Q: What does HSE06 give for GdPd2P2 (I4/mmm) (remark: doubtful: it includes the strain energy of another functional's geometry)?
A: The E_form is -1.11 eV/atom.

Task: estimate the SevenNet-l3i5 (machine-learned potential) result for PdAu2Al4 (R-3m).
Answer: E_form -0.46 eV/atom

Task: estimate the r2SCAN result for Ca₂LaScCu₂Se₆ (Pm).
Answer: E_form -1.68 eV/atom

Q: What does PBEsol give for RhAgPtNiAl4 (Pmmm)?
A: The E_form is -0.68 eV/atom.

Q: What does PET-OMat-S (machine-learned potential) give for ZrNiRh₂ (Pmmm)?
A: The E_form is -0.62 eV/atom.

Task: estimate the r2SCAN result for Sc4AsS4 (I4/m).
Answer: E_form -2.02 eV/atom

Q: What does r2SCAN give for Mo₄AuGeC₂ (P6̄m2)?
A: The E_form is -0.03 eV/atom.

Q: What does WC give for Au8Ba2Bi3Sb (Pm) (remark: doubtful: it includes the strain energy of another functional's geometry)?
A: The E_form is -0.30 eV/atom.

Task: estimate the MACE-MPA-0 (machine-learned potential) result for VW (Cmmm).
Answer: E_form -0.08 eV/atom

Q: What does MACE-MPA-0 (machine-learned potential) give for PtSn₄S₈Se₂ (P3m1) (remark: doubtful: it includes the strain energy of another functional's geometry)?
A: The E_form is -0.37 eV/atom.

Q: What does MACE-MPA-0 (machine-learned potential) give for LaCoAs₂ (P4/nmm)?
A: The E_form is -0.89 eV/atom.

Q: What does LDA give for Zr₆FeCd₅ (Immm) (remark: doubtful: it includes the strain energy of another functional's geometry)?
A: The E_form is -0.14 eV/atom.